{"formula": "gas-phase reaction CrO2Cl2 → CrO2Cl + Cl", "xc": "ωB97M-V//PBE0-D3(BJ)", "reaction enthalpy for bond cleavage at 298 K [kJ mol⁻¹]": 266.9, "free energy change ΔG for the reaction at 298 K, 1 bar [kJ mol⁻¹]": 222, "free energy change ΔG for the reaction at 500 K, 1 bar [kJ mol⁻¹]": 193, "free energy change ΔG for the reaction at 700 K, 1 bar [kJ mol⁻¹]": 164}